Within r2SCAN with spin–orbit coupling, electrons in C2H18N8O8P2 (P-1) is found to have a S at carrier concentration 1e+18 cm⁻³ and T = 900 K of -697 μV K⁻¹, a S at carrier concentration 1e+19 cm⁻³ and T = 900 K of -499 μV K⁻¹, a S at carrier concentration 1e+20 cm⁻³ and T = 900 K of -306 μV K⁻¹ and a S at carrier concentration 1e+21 cm⁻³ and T = 900 K of -139 μV K⁻¹.

Within r2SCAN+rVV10 and r2SCAN, BaSb (P-6m2) is found to have a vibrational frequency with the highest IR intensity of 123 1/cm, a maximum IR mode intensity of 118 km/mol, a total IR intensity of 216 km/mol and a highest longitudinal-optic (LO) polar mode frequency of 145 1/cm.

DyPdGa (Pnma) was studied in r²SCAN, where its superconducting gap Δ neglecting 4f magnetic moments equals 0.17 meV, its relative spread of the superconducting gap, neglecting 4f magnetic moments equals 32 %, its London penetration depth λL without 4f magnetic moments equals 63 nm, its ξ (no 4f moments) equals 380 nm, its electronic specific heat coefficient γ including electron-phonon enhancement equals 5.7 mJ/(K² mol of formula units) and its spin-summed Fermi-level DOS equals 0.52 per eV per atom.

Pd2NbAl (P4/mmm) was studied in r²SCAN, where its Δa/a (%) per 1% ΔV/V equals 0.35 and its percent c-axis strain at 1% volumetric strain equals 0.30.